Simulation summary

crystal, space group, method, shear elastic modulus [GPa], E-modulus [GPa]
Zr36VGe17N18, P-6m2, r2SCAN meta-GGA, 82, 211
PbMg7Sb8F40, P1, r2SCAN meta-GGA, 23, 58
MgCdZn2Te4, I-4, r2SCAN meta-GGA, 18, 48
ZnWN2, P63mc, r2SCAN+rVV10, 133, 344
DyCu3S3, R-3, r2SCAN meta-GGA, 39, 101
CaHf4N6, C2/m, r2SCAN meta-GGA, 126, 309
o-MAX TiMo2AlC2, -, r2SCAN meta-GGA, 138, 346
CdPt2Se3, P-3m1, r2SCAN meta-GGA, 28, 75
LaMo6Se4S4, P1, r2SCAN meta-GGA, 38, 99
LiMo3O8, C2/m, r2SCAN meta-GGA, 27, 66
SrCaZn, P4/nmm, r2SCAN meta-GGA, 14, 35
Ag3SnTe4, I-42m, r2SCAN meta-GGA, 10, 27
Mg3Ga3N5, P-1, r2SCAN meta-GGA, 52, 126
KBaAsO4, Pnma, r2SCAN meta-GGA, 21, 55
LaScGa, P4/nmm, r2SCAN+rVV10, 21, 55
Ti6N, P-31m, r2SCAN meta-GGA, 78, 197
Cu2InSe3, Cc, r2SCAN+rVV10, 20, 54
Zr3ON, R-3, r2SCAN meta-GGA, 112, 283
MgZnSn2O6, R3, r2SCAN meta-GGA, 69, 181
CaSnSe2, R-3m, r2SCAN meta-GGA, 31, 77
Fe14CoGa, Cmmm, r2SCAN meta-GGA, 79, 206
Ti2VIn, P4/mmm, r2SCAN+rVV10, 46, 121
HfZr5Si4, P4/m, r2SCAN meta-GGA, 97, 237
Sr2Ti6O13, C2/m, r2SCAN meta-GGA, 64, 167